Q: What does PBEsol on HSE06 geometries give for the model's only Al atom bonded to two As and two O in the amorphous Al2O3 in a stack of Al2O3 on the As-terminated GaAs(001) surface (remark: atoms' shifts narrowly missed their lab check; one small model of the interface; the frozen core made Al's shifts 12% off in test molecules)?
A: The Al 2p ΔBE (initial state) vs. the a-Al2O3 interior average is -0.69 eV.

Task: estimate the PBEsol on r2SCAN geometries result for the model's only Al atom bonded to three O and three Ru in the amorphous Al2O3 in a stack of amorphous Al2O3 layer contacted on both sides by Ru(0001) (remark: atoms' shifts narrowly missed their lab check; one small model of the interface; the stack has a lower, rebuilt form; the shift's zero is unsure by a few tenths of an eV; the frozen core made Al's shifts 12% off in test molecules).
Answer: initial-state Al 2p binding-energy shift (relative to the mean line 3 to 5.5 Å from the metal in the amorphous Al2O3) -0.38 eV